Cu1 Mg3 Sr1(110) surface [P2₁/m, #11], 8.1 Å thick film by MACE-MPA-0 (machine-learned potential) -> surface energy per unit area 0.64 J m⁻²